First-principles data

Pd2AuAgSn4 in P2/m, neutral Pd vacancy (next to 2 Ag and 6 Sn), 32-atom cell, from the pure elements by PET-OMAD-S (machine-learned potential) => formation energy E_f 1.5 eV
Y2Sc5InN8 in P4/mmm, neutral Sc vacancy (site 1 of 2), 32-atom cell, from the pure elements by PET-OMat-S+D3(BJ) (machine-learned potential) => formation energy E_f 8.9 eV